Calculated properties

Ta$_{4}$HfNbC$_{6}$ [Cmmm] by DFT (LDA) (remark: doubtful: it includes the strain energy of another functional's geometry) => ΔH$_{mix}$ relative to Ta$_{2}$NbC$_{3}$ (I4/mmm) and Ta$_{2}$HfC$_{3}$ (I4/mmm) 1.893 meV/atom